| formula | symmetry | system | theory | remark | highest phonon wavenumber at q = 0 (without LO–TO splitting) [1/cm] |
|---|---|---|---|---|---|
| MgSiF6 | #225 | - | N12 | without LO-TO splitting | 738 |
| Pd3Ag | #221 | (001) plane strained biaxially by -1.5% | EAM (force field) | without LO-TO splitting | 211 |
| CoPdPt2N | #123 | - | DFT (r2SCAN) | doubtful; without LO-TO splitting | 628 |
| AuSbS2 | #8 | - | PET-MAD-S 1.6+D3(BJ) (machine-learned potential) | without LO-TO splitting | 336 |
| Rb2Cu2HfS4 | #21 | - | DFT (PBEsol) | without LO-TO splitting | 382 |
| SrIrCoSi2 | #119 | - | PET-OMat-S (machine-learned potential) | without LO-TO splitting | 401 |
| Ni2SnIn | #123 | - | SevenNet-l3i5 (machine-learned potential) | without LO-TO splitting | 159 |
| KLaCs2I6 | #146 | at the lattice parameters of KLaTl2I6 | DFT (r2SCAN) | without LO-TO splitting | 158 |